Simulation summary

PBE0-D3(BJ)//ωB97X-D3(BJ) predicts that the reactant-complex minimum along the gas-phase reaction coordinate for C6H5NH2 + Si(O)(OSiH3)2 → Si(OH)(OSiH3)2(NHC6H5) (singlet; second reactant: a molecular model of a silanone, which is an Si=O; surface modeled: silica) (remark: not checked against measurements) has an enthalpy at 298 K with respect to the infinitely separated reactants of -135.3 kJ mol⁻¹.

ωB97M-V//ωB97X-D3(BJ) predicts that the initial complex formed between GaF3 and HI in the gas phase before protolytic cleavage to GaF2I and HF (total electron spin 0) (remark: not checked against measurements) has an enthalpy at 298 K with respect to the infinitely separated reactants of -43.8 kJ mol⁻¹.

r2SCAN-D4//ωB97X-D3(BJ) gives the reactant complex of the gas-phase reaction Hf(CH3)2Cp2 + SiF(OH)(OSiH3)2 → Hf(OSiF(OSiH3)2)(CH3)2Cp + CpH (singlet; second reactant: a molecular model of a silanol beside a fluoride; surface modeled: silica) (remark: not checked against measurements) an enthalpy at 298 K with respect to the infinitely separated reactants of -27.9 kJ mol⁻¹.

ωB97M-V//ωB97X-D3(BJ) gives an intermediate of the gas-phase ligand exchange TiBr4 + BCl3 → TiBr3Cl + BBrCl2 (singlet, with both the old and the new bonds) (remark: not checked against measurements) an enthalpy at 298 K with respect to the infinitely separated reactants of 39.0 kJ mol⁻¹.

PBE0-D3(BJ)//ωB97X-D3(BJ) predicts that the initial complex formed between TiBr4 and H2O2 in the gas phase before protolytic cleavage to Ti(OOH)Br3 and HBr (total electron spin 0) (remark: not checked against measurements) has an enthalpy at 298 K with respect to the infinitely separated reactants of -31.1 kJ mol⁻¹.

PW6B95-D3(BJ)//ωB97X-D3(BJ) gives an intermediate of the gas-phase reaction Al(CH3)3 + Si(OH)3(Si(OH)3) → Al(Si(OH)3)(CH3)2 + Si(OH)3(CH3) (singlet, whose only reacting bonds are the old Si-Si and the new Si-C; second reactant: a molecular model of an oxygen vacancy, which is an Si-Si bond; surface modeled: silica) (remark: not checked against measurements) an enthalpy at 298 K with respect to the infinitely separated reactants of -89.8 kJ mol⁻¹.

PBE0-D3(BJ)//ωB97X-D3(BJ) gives an oxidative-addition intermediate for Ni(PF3)3(g) + HI(g) → NiHI(PF3)3(g) (S = 0, new bonds formed and old bonds not yet broken) (remark: not checked against measurements) an enthalpy at 298 K with respect to the infinitely separated reactants of -67.5 kJ mol⁻¹.

PW6B95-D3(BJ)//ωB97X-D3(BJ) predicts that the reactant complex of the gas-phase addition MoOCl4 + H2O → Mo(OH)2Cl4 (singlet) (remark: not checked against measurements) has an enthalpy at 298 K with respect to the infinitely separated reactants of -52.0 kJ mol⁻¹.

ωB97M-V//ωB97X-D3(BJ) predicts that the pre-reactive complex in the gas-phase insertion reaction of NbBr5 with SiCl2 to give Nb(SiBrCl2)Br4 (total electron spin 0) (remark: not checked against measurements) has an enthalpy at 298 K with respect to the infinitely separated reactants of -63.4 kJ mol⁻¹.

ωB97M-V//ωB97X-D3(BJ) predicts that the initial complex formed between ZrCl4 and CH3OH in the gas phase before protolytic cleavage to Zr(CH3O)Cl3 and HCl (total electron spin 0) (remark: not checked against measurements) has an enthalpy at 298 K with respect to the infinitely separated reactants of -79.4 kJ mol⁻¹.

r2SCAN-D4//ωB97X-D3(BJ) predicts that the post-reaction complex for the gas-phase ligand metathesis SiBr4 + AlH3 → SiHBr3 + AlH2Br (total electron spin 0) (remark: not checked against measurements) has an enthalpy at 298 K with respect to the infinitely separated reactants of -113.6 kJ mol⁻¹.

PW6B95-D3(BJ)//ωB97X-D3(BJ) gives an intermediate of the gas-phase ligand exchange Ir(EtCp)(chd) + AlH3 → IrH(chd) + AlH2(EtCp) (singlet, with both the old and the new bonds; chd: 1,3-cyclohexadiene) (remark: not checked against measurements) an enthalpy at 298 K with respect to the infinitely separated reactants of -83.7 kJ mol⁻¹.

PW6B95-D3(BJ)//ωB97X-D3(BJ) predicts that the reactant complex of the gas-phase reaction Ti(N(CH3)2)4 + Si(OH)(NH2)3 → Ti(OSi(NH2)3)(N(CH3)2)3 + HN(CH3)2 (singlet; second reactant: a molecular model of a silanol on nitride; surface modeled: silicon nitride) (remark: not checked against measurements) has an enthalpy at 298 K with respect to the infinitely separated reactants of -34.8 kJ mol⁻¹.

PBE0-D3(BJ)//ωB97X-D3(BJ) predicts that an intermediate of the gas-phase ligand exchange Ni(CH2CHCH2)Cp + AlCl3 → Ni(CH2CHCH2)Cl + AlCpCl2 (S = 0, new bonds formed and old bonds not yet broken) (remark: not checked against measurements; spin-contaminated) has an enthalpy at 298 K with respect to the infinitely separated reactants of -82.3 kJ mol⁻¹.

PW6B95-D3(BJ)//ωB97X-D3(BJ) predicts that the RuCl3···HCl complex in the exit channel of the gas-phase abstraction reaction between RuCl4 and atomic hydrogen (doublet state) (remark: not checked against measurements; a ground state's spin is unsure; spin-contaminated) has an enthalpy at 298 K with respect to the infinitely separated reactants of -187.9 kJ mol⁻¹.

PBE0-D3(BJ)//ωB97X-D3(BJ) predicts that the reactant complex of the gas-phase abstraction Ru(C2H5)Cp(CO)2 + CH3 → Ru(C2H4)Cp(CO)2 + CH4 (doublet state) (remark: not checked against measurements) has an enthalpy at 298 K with respect to the infinitely separated reactants of -3.1 kJ mol⁻¹.

ωB97M-V//ωB97X-D3(BJ) gives the product complex of the gas-phase ligand exchange Rh(CH2CHCH2)3 + SiH3N(CH3)2 → Rh(CH2CHCH2)2(N(CH3)2) + SiH3CH2CHCH2 (singlet) (remark: not checked against measurements) an enthalpy at 298 K with respect to the infinitely separated reactants of 83.0 kJ mol⁻¹.

PBE0-D3(BJ)//ωB97X-D3(BJ) predicts that the product complex of the gas-phase ligand exchange Al(CH3)3 + AlI3 → Al(CH3)2I + Al(CH3)I2 (singlet) (remark: not checked against measurements) has an enthalpy at 298 K with respect to the infinitely separated reactants of -149.0 kJ mol⁻¹.

PBE0-D3(BJ)//ωB97X-D3(BJ) gives the reactant complex of the gas-phase reaction Ru(tmm)(CO)2 + HOSiH2OSiH2OH → RuH(OSiH2OSiH2OH)(tmm)(CO)2 (singlet; second reactant: a molecular model of a pair of neighbouring silanols; surface modeled: silica; tmm: trimethylenemethane) (remark: not checked against measurements) an enthalpy at 298 K with respect to the infinitely separated reactants of -129.5 kJ mol⁻¹.

r2SCAN-D4//ωB97X-D3(BJ) (ωB97X-V for some structures) predicts that the product complex of the gas-phase reaction WF6 + Si(OSiH3)3 → WF5 + SiF(OSiH3)3 (doublet; second reactant: a molecular model of an E′ centre, which is a threefold Si with an unpaired electron; surface modeled: silica) (remark: not checked against measurements; strong spin-orbit coupling is left out) has an enthalpy at 298 K with respect to the infinitely separated reactants of -233.6 kJ mol⁻¹.

ωB97M-V//ωB97X-D3(BJ) predicts that an intermediate of the gas-phase ligand exchange BCl3 + BH3 → BHCl2 + BH2Cl (singlet, with both the old and the new bonds) (remark: not checked against measurements) has an enthalpy at 298 K with respect to the infinitely separated reactants of -38.1 kJ mol⁻¹.

PW6B95-D3(BJ)//ωB97X-D3(BJ) predicts that the product complex of the gas-phase ligand exchange TaCl5 + AlI3 → TaCl4I + AlClI2 (singlet) (remark: not checked against measurements) has an enthalpy at 298 K with respect to the infinitely separated reactants of -96.7 kJ mol⁻¹.

r2SCAN-D4//ωB97X-D3(BJ) gives the reactant complex of the gas-phase reaction MoH2Cp2 + SiCl(OSiH3)3 → MoH2CpCl + Si(OSiH3)3(cyclo[CHCHCHCHCH]) (singlet; second reactant: a molecular model of a chloride; surface modeled: silica) (remark: not checked against measurements) an enthalpy at 298 K with respect to the infinitely separated reactants of -26.8 kJ mol⁻¹.

PBE0-D3(BJ)//ωB97X-D3(BJ) predicts that the reactant complex of the gas-phase reaction Si(CH3)2(N(CH3)2)2 + Si(OH)2(OSiH3)2 → Si(CH3)2(N(CH3)2)(OSi(OH)(OSiH3)2) + HN(CH3)2 (singlet; second reactant: a molecular model of a geminal silanol; surface modeled: silica) (remark: not checked against measurements) has an enthalpy at 298 K with respect to the infinitely separated reactants of -52.8 kJ mol⁻¹.

ωB97M-V//ωB97X-D3(BJ) gives the reactant complex of the gas-phase reaction CH3C(O)OH + SiCl(OSiH3)3 → HCl + Si(OSiH3)3(OC(O)(CH3)) (singlet; second reactant: a molecular model of a chloride; surface modeled: silica) (remark: not checked against measurements) an enthalpy at 298 K with respect to the infinitely separated reactants of -37.6 kJ mol⁻¹.

PW6B95-D3(BJ)//ωB97X-D3(BJ) gives the product complex of the gas-phase silylation Ta((CH3)3CN)(N(CH3)2)3 + Si2H6 → Ta((CH3)3CN)(N(CH3)2)2(SiH3) + SiH3N(CH3)2 (total electron spin 0) (remark: not checked against measurements) an enthalpy at 298 K with respect to the infinitely separated reactants of -6.0 kJ mol⁻¹.

PBE0-D3(BJ)//ωB97X-D3(BJ) gives the reactant complex of the gas-phase reaction HfCp2Cl2 + Si(O)(OSiH3)2 → Hf(OSi(OSiH3)2(cyclo[CHCHCHCHCH]))CpCl2 (singlet; second reactant: a molecular model of a silanone, which is an Si=O; surface modeled: silica) (remark: not checked against measurements) an enthalpy at 298 K with respect to the infinitely separated reactants of -81.4 kJ mol⁻¹.

r2SCAN-D4//ωB97X-D3(BJ) (ωB97X-V for some structures) gives the product complex of the gas-phase ligand exchange MoOF4 + AlH3 → MoH(O)F3 + AlH2F (singlet) (remark: not checked against measurements) an enthalpy at 298 K with respect to the infinitely separated reactants of -217.9 kJ mol⁻¹.

PBE0-D3(BJ)//ωB97X-D3(BJ) predicts that the reactant complex of the gas-phase ligand exchange ZrCl4 + SiH3N(CH3)2 → Zr(N(CH3)2)Cl3 + SiH3Cl (singlet) (remark: not checked against measurements) has an enthalpy at 298 K with respect to the infinitely separated reactants of -69.4 kJ mol⁻¹.

PBE0-D3(BJ)//ωB97X-D3(BJ) predicts that the product complex of the gas-phase protolysis Cu(iPr-amd) + HCl → CuCl + HiPr-amd (singlet; HiPr-amd: N,N'-diisopropylacetamidine, iPr-amd: N,N'-diisopropylacetamidinate) (remark: not checked against measurements) has an enthalpy at 298 K with respect to the infinitely separated reactants of -279.1 kJ mol⁻¹.

ωB97M-V//ωB97X-D3(BJ) gives the product complex of the gas-phase reaction Si(CH3)3(NHSi(CH3)3) + Si(NH2)(OSiH3)3 → Si(CH3)3(NHSi(OSiH3)3) + Si(CH3)3(NH2) (singlet; second reactant: a molecular model of an amino group on oxide; surface modeled: silicon oxynitride) (remark: not checked against measurements) an enthalpy at 298 K with respect to the infinitely separated reactants of -39.7 kJ mol⁻¹.

r2SCAN-D4//ωB97X-D3(BJ) gives the pre-reactive complex for gas-phase ligand exchange between RhCl(CO)2 and Al(C2H5)3 to form Rh(C2H5)(CO)2 and Al(C2H5)2Cl (total electron spin 0) (remark: not checked against measurements) an enthalpy at 298 K with respect to the infinitely separated reactants of -147.2 kJ mol⁻¹.